Computed values

DSH gives the N_O defect in Cu₂CdO₄ (I4₁/a) (1/16 substitution) (remark: doubtful: the cells may be in different spin or electronic states, so their differences needn't come from the stated change) a computed widest band gap in the vicinity of the Fermi level of 1.130 eV, a computed energy separation between the highest filled and lowest empty states of 1.130 eV and a maximum local spin moment of 1.194 μ_B.

HSE06 gives a (0001) film of VSn2 (about 7 Å thick) an electronic DOS in a window of about ±0.2 eV centered on the Fermi energy of 0.393 states/eV per atom, a spin polarization near EF of -38.27 % and a maximum local spin moment of 2.739 μ_B.

r2SCAN+SOC predicts that the Sb_As defect (next to 4 In) in In₅Ga₂P₅As₂ (Imm2) (1/4 substitution) (remark: doubtful: it includes the strain energy of another functional's geometry) has a substitution energy of 0.69 eV.

vdW-DF-C09 predicts that a sheet of LiCrBr4 (P2/m) (3 layers) has an electron effective mass of 0.96 m₀.

r²SCAN gives Mn₄CrO₈ (C2/m) (remark: not the ground state) a lattice parameter along the a axis of 10.26 Å, a lattice parameter b of 5.733 Å and a lattice constant c of 6.038 Å.

PBEsol+D3 predicts that the (112̄0) MgCd₂S₂Te surface (P3m1) (t_film = 10.6 Å) has a valence band maximum below the vacuum level of 5.21 eV.

r2SCAN+rVV10 gives the Pb_Sn⁰ defect in a sheet of PbSnSe₂ (36-atom host supercell) a z_max − z_min of the atomic positions of 6.245 Å, an average outward breathing displacement of the defect's nearest neighbours of -0.002 Å and a max. displacement of host atoms of 0.088 Å.

r²SCAN gives the (101̄1) Cu₅Al₂ surface (R3̄m) (t_film = 11.5 Å) (remark: doubtful: a label or description may not fit the structure that was computed) an electronic DOS in a window of about ±0.2 eV centered on the Fermi energy of 0.312 states/eV per atom.